1. CuNb2S5O in P1, #1: r²SCAN+rVV10 density of states within about 0.2 eV of the Fermi level 0.260 states/eV per atom
2. Pd3Ag in Pm-3m, #221, -1.5% isotropic strain within the (001) plane: LDA density of states within about 0.2 eV of the Fermi level 1.056 states/eV per atom
3. Nb4AlC2P in P-6m2: GGA-PBEsol density of states within about 0.2 eV of the Fermi level 0.368 states/eV per atom, shear modulus (Hill average) 129.9 GPa, Young's modulus (Hill average) 321.2 GPa, elastic constant C11 351.9 GPa, elastic constant C12 98.42 GPa, elastic constant C13 152.9 GPa
4. Ta2NbWRu2 in Cmmm, #65: r²SCAN+SOC density of states within about 0.2 eV of the Fermi level 0.638 states/eV per atom
5. Nb2CrMn in Fm-3m, #225, +2% strain along the [001] axis, no transverse cell relaxation: GGA-PBEsol density of states within about 0.2 eV of the Fermi level 0.804 states/eV per atom, mean Fermi velocity 3.946 10⁵ m/s, energy relative to the unstrained cell 7.145 meV/atom, uniaxial stress, positive in tension 7.874 GPa
6. HfSn3Zr4N2 in Fmmm, #69: HISS density of states within about 0.2 eV of the Fermi level 0.557 states/eV per atom
7. BaRh2Sn in R-3m, #166, +1.5% strain along the [0001] axis, no transverse cell relaxation: HSE06 density of states within about 0.2 eV of the Fermi level 0.417 states/eV per atom, mean Fermi velocity 5.812 10⁵ m/s, energy relative to the unstrained cell 1.515 meV/atom, uniaxial stress, positive in tension 1.184 GPa
8. Cu3Te2 in R32, #155, fixed Pd3Te2 cell: HSE06 density of states within about 0.2 eV of the Fermi level 0.620 states/eV per atom
9. AgF in P63/mmc, +1.2% biaxial strain in the (0001) plane: GGA-PBEsol density of states within about 0.2 eV of the Fermi level 0.368 states/eV per atom, mean Fermi velocity 1.353 10⁵ m/s, energy relative to the unstrained cell 0.722 meV/atom, mean in-plane stress, positive in tension 0.655 GPa
10. V4InSiC2 in P-6m2, #187, fixed V4InGaC2 cell: LDA density of states within about 0.2 eV of the Fermi level 0.643 states/eV per atom
11. BaMgSb in I4/mmm: SCAN density of states within about 0.2 eV of the Fermi level 0.163 states/eV per atom
12. Ti2ZnSn in P4/mmm, on the lattice of Ti2ZnAl: GGA-PBEsol density of states within about 0.2 eV of the Fermi level 0.832 states/eV per atom, mean Fermi velocity 3.135 10⁵ m/s, Drude plasma energy (mean over directions) 4.262 eV, Drude plasma energy (in the basal plane) 4.731 eV, Drude plasma energy (along c) 3.119 eV, resistivity times mean free path, ρλ (mean over directions) 9.946 10⁻¹⁶ Ω m²